Cs$_2$PbSnBrCl$_5$ in I4mm
functional: r2SCAN meta-GGA
remark: doubtful: the cell and its end members may not have kept one structure
enthalpy of mixing ΔH$_{mix}$ from the Fm$\bar{3}$m end members Cs$_2$PbSnBr$_6$ and Cs$_2$PbSnCl$_6$: 1.699 meV atom⁻¹